When the etch step (*O)2Si(OH)2 + H2O(g) + H2O(g) → (*O)Si(OH)3 + *OH + H2O(g) (H2O breaking the Si-O back bond, with a second H2O as the proton's relay; once the site has reacted with 1 H2O) on hydroxylated α-cristobalite SiO₂(101) with 4.9 single silanols per nm² (surface unit cell of 1.63 nm²) is calculated with r2SCAN+rVV10 (remark: not checked against measurements), the initial-state coadsorption energy E_coads for both molecules (negative values indicate binding) is -1.44 eV, the reaction energy ΔE = E(separated products) − E(separated reactants) is -0.21 eV, the lowest reaction energy found among the sites, separated reactants to separated products is -0.34 eV, the E(adsorbed products) − E(separated reactants) is -0.89 eV and the E_des of the gaseous product is 0.68 eV.
We ran ωB97M-V//r2SCAN+rVV10 with a CCSD(T) cluster correction on the etch step (*Si)2(*SiH)SiF + HF(g) + H2O(g) → (*Si)2SiF2 + *SiH2 + H2O(g) (HF breaking the Si-Si dimer bond, with H2O as the proton's relay) on dimer-reconstructed Si(100)-(2×1) surface with each dimer atom capped by one H (surface unit cell of 1.18 nm²) (remark: not checked against measurements) and found that its initial-state coadsorption energy E_coads for both molecules (negative values indicate binding) is -0.72 eV, its reaction energy ΔE = E(separated products) − E(separated reactants) is -1.57 eV, its E(adsorbed products) − E(separated reactants) is -1.80 eV and its E_des of the gaseous product is 0.23 eV.